Computed values

crystal	system	method	remark	per-cell infrared absorption intensity for light polarized normal to the surface [km/mol]
α-cristobalite SiO2(101) with 4.9 single silanols per nm²	band of the skeletal bend at CH bonded to two C and Hf (mixed with the bend of CH bonded to two C and Hf; skeletal bend at HfH bonded to five C, N and O; the higher in wavenumber of 2 such; 2 modes per cell) at the reacting site after the step O-Hf(C5H5)(NMe2)2* → O-HfH(C5H5)(NMe2)* + MeN=CH2 (earlier: HfCp(NMe2)3 binds at O-H and loses NMe2 as HNMe2), 1.6 nm² cell	rev-vdW-DF2	not checked against measurements; the product may have lower forms	2.8
otherwise H-covered Si(110)	band of the Ge-Si stretch of SiH3 bonded to Ge (mixed with the motion of the slab's own bonds; one mode per cell) at the reacting site before the step SiH3* → SiH* + H2(g) (at two bonded surface atoms (Ge-SiH3 and Ge-H)), 1.3 nm² cell	DFT (PBEsol)	not checked against measurements	0.0